LuCo (R-3m) by LDA (remark: doubtful: it includes the strain energy of another functional's geometry) → relative energy E_rel (reference: Cmcm structure) 491.7 meV per atom
SrNiCuSi (R3m) by SevenNet-l3i5 (machine-learned potential) → G_Hill 27.65 GPa, Hill-averaged Young's modulus 72.51 GPa, single-crystal elastic constant C11 137.2 GPa, single-crystal elastic constant C12 55.49 GPa, single-crystal elastic constant C13 31.74 GPa, single-crystal elastic constant C33 87.18 GPa